formula; space group; case; theory; remark; result
Sc2CrH6; Fm-3m; (111) surface, 3.7 Å film; LDA; -; electron affinity 2.71 eV
PdNiAu6; I4/mmm; (100) surface, 6.0 Å film; PBEsol; -; work function 5.37 eV
SrLa₃Au₄; P4/mmm; -; BEEF-vdW; -; density of states within about 0.4 eV of the Fermi level 0.875 states/eV per atom
BaNbNiAs₂; I-4m2; neutral vacant arsenic site, 25-atom supercell; HSE12s; -; density of states within about 0.4 eV of the Fermi level 0.456 states/eV per atom
ordered Mo₂.₅W₀.₅Al₄; Amm2; -; PBEsol; -; volume 15.1 Å³/atom
Sc₂NiIn₂Sn₄(110) slab; Cmmm; 12.4 Å slab; SG4; -; work function 3.92 eV
ordered Sn₀.₃₁₂₅Ge₀.₃₇₅Si₀.₃₁₂₅; P3m1; neutral vacant tin site (next to 3 Ge and 1 Si), 64-atom supercell; r2SCAN; -; "mean outward shift of the defect site's first shell of neighbours -0.315 Å; largest shift of a host atom 0.332 Å"
ordered Ge₀.₆₈₇₅Si₀.₃₁₂₅; Cm; substitutional phosphorus impurity at the germanium site (site 8 of 11), substituted fraction x = 1/33; PET-MAD-S 1.6 (machine-learned potential); -; substitution energy 0.33 eV
Ce2N2Se; P-3m1; -; PBEsol; -; energy of formation -1.70 eV/atom
K₂Y₄Cu₄Se₉; C2/m; neutral vacant selenium site (site 2 of 5), relative to the pure elements, supercell of 38 atoms; SG4; doubtful: it includes the strain energy of another functional's geometry; defect formation energy 3.58 eV
Cr₂TiTa₂C₅; R3m; substitutional niobium impurity at the titanium site, substituted fraction x = 1/4; r2SCAN; not the ground state; "density of states within about 0.4 eV of the Fermi level 0.307 states/eV per atom; spin polarisation near the Fermi level 27.09 %; largest spin moment on one atom 2.281 μB"
Pt2Cu; -; (001) film, about 11 Å thick, with Al for the outermost Pt; r2SCAN; -; density of states within about 0.2 eV of the Fermi level 0.525 states/eV per atom